DFT results

| crystal | space group | case | functional | mean atomic volume [Å³/atom] |
|---|---|---|---|---|
| WAu5 | Cmmm | - | hybrid DFT (HSE06) | 17.2 |
| C4 Mo1 Si1 V2 | P3m1, no. 156 | ε_biax = -1.5% in the (0001) plane | DFT-LDA | 11.0 |
| AgCdPO4 | I-4 | - | DFT (PBEsol) | 15.6 |
| Al1 Ca2 O6 Ta1 | Fm-3m, no. 225 | - | DFT (r2SCAN) | 11.3 |
| Cs5 Cu1 Sb2 | R-3m, no. 166 | - | DFT (r2SCAN) | 44.7 |
| Cd1 Mg2 Pt1 Sr1 | I4mm, no. 107 | - | DFT (PBEsol) | 23.9 |
| Ag1 Pd1 Rh1 Ti1 | Pmmm, no. 47 | - | DFT (r2SCAN) | 15.0 |
| BaAu2SnTe2Se2 | C2 | - | DFT (r2SCAN) | 32.7 |